Crystal; Symmetry; Case; Theory; Remark; Work function [eV]
Ti3Ni5; P4/mmm; (110) surface, 8.7 Å film; DFT (PBEsol); -; 4.37
trigonal Cu2YLaSi2; P-3m1, trigonal; (11-20) slab, thickness t = 4.1 Å; r²SCAN+D3(BJ)-ATM; doubtful: the cells may differ in a second way, such as a distortion that only some of them made, so their differences needn't come from the stated change; 2.98
rhombohedral Ga2PdSr; R-3m, rhombohedral; (11-20) slab, thickness t = 4.3 Å; DFT (PBEsol); -; 3.64
CoNiCuAl; F-43m; (110) surface, 4.0 Å film; DFT (PBEsol); -; 4.71
hexagonal Cu3Si; P63/mmc, hexagonal; (0001) slab, thickness t = 4.1 Å; DFT (PBEsol); -; 4.74
tetragonal Pd2Ta; I4/mmm, tetragonal; (0 0 1) slab, thickness t = 4.2 Å; hybrid DFT (HSE06); -; 4.97
tetragonal CoRuCaSi2; I-4m2, tetragonal; (1 0 0) slab, thickness t = 12.0 Å; MS-B86bl; -; 4.04
orthorhombic Pt5Mn; Cmmm, orthorhombic; (0 1 0) slab, thickness t = 11.7 Å; hybrid DFT (HSE06); doubtful; 5.45
Cu6Zn; R-3; (11-20) surface, 10.1 Å film; BEEF-vdW; -; 4.59
rhombohedral ordered YTe0.5S0.5; R3m, rhombohedral; (11-20) slab, thickness t = 4.0 Å; DFT (r2SCAN); -; 3.40
monoclinic Sn3Pd4Mg2; C2/m, monoclinic; (1 1 0) slab, thickness t = 7.8 Å; HSE12; -; 3.91
Ir5Co; P-62m; (10-10) surface, 4.0 Å film; PBEsol+SOC; not the ground state; 5.25
tetragonal ordered Ag2Te0.5Se2.5; I4/m, tetragonal; (1 1 0) slab, thickness t = 12.3 Å; rMS-RPBEl; -; 4.66
rhombohedral GaZr2C; R-3m, rhombohedral; (11-20) slab, thickness t = 6.6 Å; DFT (r2SCAN); -; 3.05
cubic MnV3; Fm-3m, cubic; (1 1 0) slab, thickness t = 8.2 Å; BLYP; -; 3.80
Bi2Ni3Te2; -; (001) thin film, approximately 12 Å thick, indexed in the ordered unit cell, with Sb on the outermost Bi sites; DFT (r2SCAN); -; 4.68
tetragonal CuAu4; I4/m, tetragonal; (1 0 0) slab, thickness t = 12.8 Å; DFT (PBEsol); -; 5.06
Co2Si3; -; (0001) film, about 9 Å thick, with Al for the outermost Si; TM; -; 3.98
orthorhombic AgAu; Pmma, orthorhombic; (0 0 1) slab, thickness t = 10.0 Å; DFT (r2SCAN); doubtful; 4.86
B2 ZnSc; -; (1 1 0) slab, thickness t = 4.7 Å; DFT (LDA); -; 3.19
tetragonal CoTa4Si; I422, tetragonal; (1 0 0) slab, thickness t = 9.2 Å; hybrid DFT (HSE06); -; 3.43
OsMgO4; -; (010) thin film, ~13 Å thick ({110} of the parent tetragonal lattice), outermost O replaced by S; hybrid DFT (HSE06); doubtful; 5.75
monoclinic BiY6Se5; C2/m, monoclinic; (0 1 0) slab, thickness t = 6.1 Å; DFT (r2SCAN); -; 2.70
tetragonal In2Ag2Ba; P4/nmm, tetragonal; (1 0 0) slab, thickness t = 7.2 Å; DFT (PBEsol); doubtful: the cells may differ in a second way, such as a distortion that only some of them made, so their differences needn't come from the stated change; 3.32
Zr4FeAg; -; (110) film, about 9 Å thick, with Ti for the outermost Zr; DFT (r2SCAN); -; 3.32
tetragonal V2Ti2HfN5; I4/mmm, tetragonal; (1 1 0) slab, thickness t = 8.5 Å; DFT (LDA); -; 3.19
TaZrTiSe6; -; Sn_Ti center in a sheet, 1 out of 4; optPBE-vdW; -; 5.23
rhombohedral CuPt2Co4; R-3m, rhombohedral; (11-20) slab, thickness t = 5.2 Å; optB88-vdW; -; 4.55
Pd8ZnIn2; C2/m; (110) surface, 7.8 Å film; DFT (PBEsol); -; 4.59
cubic CoMoVTi; F-43m, cubic; (1 1 0) slab, thickness t = 6.3 Å; DFT (LDA); -; 4.87
Cs2IrCl4Br2; I4/mmm; (100) surface, 11.1 Å film; DFT (r2SCAN); -; 6.25
V5Al4; I4/mmm; (110) surface, 18.4 Å film; DFT (LDA); -; 4.47